monoclinic MnCoSi in Cm, #8 was studied in r2SCAN (remark: not the ground state; doubtful), where its density of states within about 0.4 eV of the Fermi level equals 0.407 states/eV per atom, its spin polarisation near the Fermi level equals 43.51 % and its largest spin moment on one atom equals 3.078 μB. In the lab, MnCoSi (TiNiSi type, Pnma) shows an ordered moment of 3 μB (for Mn, approximate).
orthorhombic Pt5Cu7 in Cmmm, #65 (on the lattice of Ni5Cu7) was studied in PBEsol, where its density of states within about 0.4 eV of the Fermi level equals 0.528 states/eV per atom, its shear modulus (Hill average) equals 109.5 GPa, its Young's modulus (Hill average) equals 306.5 GPa, its Poisson's ratio (Hill average) equals 0.400, its longitudinal speed of sound in a polycrystal equals 6.018 km/s and its transverse speed of sound in a polycrystal equals 2.460 km/s.